{"compound": "cubic diamond (C)", "system": "Au_{i} diffusion, path: the lowest for long-range travel, charge -1", "method": "r2SCAN meta-GGA", "remark": "this method missed its lab check", "lowest principal value of the migration dipole tensor, P_saddle − ⟨P_ground⟩ with the ground state averaged over its orientations (positive when it dilates the lattice) [eV]": -37.0, "second-largest eigenvalue of the migration dipole tensor P_sad − ⟨P_gs⟩, ground state averaged over its orientations, positive sign for dilation [eV]": -16.3, "maximum eigenvalue of the elastic dipole difference P_saddle − ⟨P_gs⟩, with ⟨ ⟩ the average over orientations (positive = expansive) [eV]": 64.1}
{"compound": "ZnInGaO4", "space_group": "R3m", "system": "iron substitutional on zinc (FeZn), ordered cell, q = +2, 4 unpaired spins, no phonon-electron scattering, n_def = 1e20 cm⁻³, 300 K, BTE-RTA", "method": "r2SCAN + T-matrix and Boltzmann transport", "remark": "this method missed its lab check on dopants that give free carriers; the defect's scattering is probably a little low; leaves out scattering by the defect's spin or reorientation; the real, disordered material conducts heat much less well", "frequency at which the cumulative κ_L reaches 50% of its total [THz]": 1.5, "phonon mean free path at 50% cumulative thermal conductivity [nm]": 240}
{"compound": "gaseous Ga(vinyl)", "system": "name: vinylgallium", "method": "r2SCAN-D4//ωB97X-D3(BJ)", "remark": "not checked against measurements", "vertical ionisation energy (VIE) [eV]": 7.95, "adiabatic ionization energy (AIE) [eV]": 7.76}
{"compound": "trigonal YOF", "system": "arsenic at an interstitial site (As_{i})", "method": "r2SCAN with HSE06 band edges", "remark": "a lower state may be missing; the guest may have taken a host atom's site; the host's gap may be too narrow", "trap level E_t − E_v (-/3-) [eV]": 4.27, "trap depth E_c − E_t (-/3-) [eV]": 2.37}
{"compound": "dissociation of adsorbed (CH3)3CNH2 into (CH3)3CNH* and H* on Si-terminated t-WSi2(112) (tetragonal)", "method": "RPBE//rev-vdW-DF2", "E_a from the adsorbed reactant [eV]": 1.06, "apparent activation energy relative to the gas-phase reactant [eV]": 0.49}
{"compound": "NiAl", "space_group": "Pm-3m", "system": "silver substitutional on nickel (AgNi)", "method": "r2SCAN meta-GGA", "remark": "not checked against measurements", "Ag impurity formation energy, referenced to bulk Ag and bulk Ni [eV]": 1.83}
{"compound": "Ru", "space_group": "P63/mmc", "system": "boron at an interstitial site (B_{i}), most favorable B site, 6-fold coordinated by Ru, μ_B = μ(α-rhombohedral B)", "method": "RPBE on rescaled r2SCAN geometries", "remark": "the same calculation in r2SCAN missed its lab check on heats of solution", "heat of solution without zero-point correction [eV]": 0.82}
{"compound": "Nb", "space_group": "Im-3m", "system": "substitutional gallium (GaNb)", "method": "RPBE", "remark": "the same calculation in PBEsol missed its lab check", "Ω_rel [Å³]": -2.9, "slope of the defect formation energy versus biaxial strain in the (110) plane (tensile positive) [meV/%]": 15, "strain derivative of the defect formation energy under uniaxial tension along [100] [meV/%]": 9}